{"formula": "intermetallic BaRhPt2Ga4", "sg": "R-3m, no. 166", "case": "neutral Rh vacancy (VRh), supercell of 32 atoms", "xc": "DFT (r2SCAN)", "mean outward shift of the defect site's first shell of neighbours [Å]": -0.060, "largest shift of a host atom [Å]": 0.134}
{"formula": "PbAt2", "sg": "R-3m, no. 166", "case": "2D sheet, 2-layer-thick film", "xc": "HISS+SOC", "calculated band gap [eV]": 1.18}
{"formula": "TiAl4GeO10", "sg": "Amm2, no. 38", "case": "Si incorporated on the Al sublattice (SiAl) (site 2 of 2), x_Si = 12.5%", "xc": "DFT (PBEsol)", "net spin moment of the cell [μB]": 1, "largest spin moment on one atom [μB]": 0.414}
{"formula": "La4GeAsS2", "sg": "P2/m, no. 10", "case": "neutral As vacancy (VAs), 32-site supercell, all Δμ = 0 relative to the elemental phases", "xc": "DFT (r2SCAN)", "defect formation energy [eV]": 4.31}
{"formula": "intermetallic Sc2Ru3In", "sg": "Cmmm, no. 65", "xc": "MS-B86bl", "density of states within about 0.2 eV of the Fermi level [states/eV per atom]": 0.931}
{"formula": "L12 Rh3Ta(111) slab", "case": "8.9 Å thick", "xc": "optPBE-vdW", "density of states within about 0.2 eV of the Fermi level [states/eV per atom]": 1.039}
{"formula": "TaNbN (tantalum niobium nitride)", "sg": "Cm, no. 8", "xc": "rev-vdW-DF2", "calculated band gap [eV]": 0.00}
{"formula": "intermetallic Sr2CaAl9", "sg": "R-3m, no. 166", "case": "Y incorporated on the Sr sublattice (YSr), sublattice concentration 1/8", "xc": "PET-MAD-S 1.6 (machine-learned potential)", "substitution energy [eV]": -0.75}
{"formula": "CoGe", "sg": "Pnma", "case": "(100) surface, 8.0 Å film", "xc": "DFT (r2SCAN)", "remark": "doubtful: the reference from which the result counts may be unsound", "surface energy [J/m²]": 1.92}
{"formula": "GdAgSi (gadolinium silver silicide)", "sg": "P-62m, no. 189", "case": "(10-10) face, 12.1 Å thick", "xc": "hybrid DFT (HSE06)", "remark": "doubtful: it includes the strain energy of another functional's geometry", "surface energy [J/m²]": 1.47}
{"formula": "CsKAgSb", "sg": "P21/m", "case": "neutral Ag-on-K antisite, 32-atom cell, from the pure elements", "xc": "MACE-MPA-0+D3(BJ) (machine-learned potential)", "defect formation energy [eV]": 1.59}
{"formula": "hexagonal BaBr2(10-10) slab", "case": "7.3 Å thick", "xc": "evGW0@r²SCAN", "calculated smallest direct gap [eV]": 7.989}
{"formula": "ScHf2Co4Si4", "sg": "C2/m", "case": "neutral Sc-on-Hf antisite, 33-atom cell, from the pure elements", "xc": "MACE-MPA-0 (machine-learned potential)", "defect formation energy [eV]": 0.17}
{"formula": "Ni2Ge (nickel germanide)", "sg": "P63/mmc, no. 194", "case": "Co incorporated on the Ni sublattice (CoNi) (14-fold site), sublattice concentration 1/24", "xc": "DFT (PBEsol)", "substitution energy [eV]": 0.25}
{"formula": "intermetallic Ta2Mo3", "sg": "I4/mmm, no. 139", "xc": "hybrid DFT (HSE06)", "density of states within about 0.4 eV of the Fermi level [states/eV per atom]": 0.476}
{"formula": "intermetallic MgPtPd2", "sg": "P4/mmm, no. 123", "case": "Li incorporated on the Pd sublattice (LiPd), sublattice concentration 1/16", "xc": "DFT (r2SCAN)", "substitution energy [eV]": -0.46}
{"formula": "Zr6FeSi2", "sg": "P31m", "case": "neutral Fe-on-Si antisite, 27-atom cell", "xc": "DFT (r2SCAN)", "density of states within about 0.4 eV of the Fermi level [states/eV per atom]": 0.985}
{"formula": "intermetallic Sc3Ru2Al(101) slab", "sg": "P4/mmm, no. 123", "case": "9.2 Å thick", "xc": "DFT (PBEsol)", "work function [eV]": 3.68}
{"formula": "ZrS3", "sg": "P21/m", "case": "sheet, 1 layer", "xc": "rVV10", "electron affinity [eV]": 4.96}
{"formula": "ScRu6P4", "sg": "P-6m2", "case": "neutral Ru vacancy (11-fold site), 33-atom cell, from the pure elements", "xc": "hybrid DFT (HSE06)", "remark": "doubtful: it includes the strain energy of another functional's geometry", "defect formation energy [eV]": 2.07}
{"formula": "Cu2Ge (copper germanide)", "sg": "P4/nmm, no. 129", "case": "(100) face, 9.2 Å thick", "xc": "HISS", "calculated band gap [eV]": 0.00}
{"formula": "In4GaP5", "sg": "I-4", "xc": "DFT (PBEsol)", "mean electron mass [electron masses]": 0.06}
{"formula": "CsKCd2Sb2", "sg": "P-3m1", "case": "(11-20) surface, 9.6 Å film", "xc": "DFT (PBEsol)", "surface energy [J/m²]": 0.39}
{"formula": "FeCo6Ge", "sg": "P-6m2", "case": "neutral Fe-on-Co antisite (site 1 of 2), 24-atom cell", "xc": "r²SCAN+rVV10", "net spin moment of the cell [μB]": 39.22, "largest spin moment on one atom [μB]": 2.945}